The C_N⁰ defect in TiHf₄CN₄ (I4/m) (30-atom cell) was studied in DFT-r2SCAN, where its electronic density of states near the Fermi level (within about 0.4 eV) equals 0.288 states/eV per atom.
The (100) surface of Rh8Cu (I4/mmm) (8.0 Å film) was studied in DFT-HSE06, where its calculated E_gap equals 0.00 eV.
The Sb_As defect (site 4 of 4) in Ga₆InAs₇ (Imm2) (1 in 14) was studied in DFT-HSE06 (remark: doubtful: it includes the strain energy of another functional's geometry), where its ΔE_sub equals 0.56 eV.
An isolated sheet of H₃OBr (R3m) (2 layers) was studied in r²SCAN+D3(BJ) (remark: doubtful), where its E_vac − E_CBM equals 2.66 eV.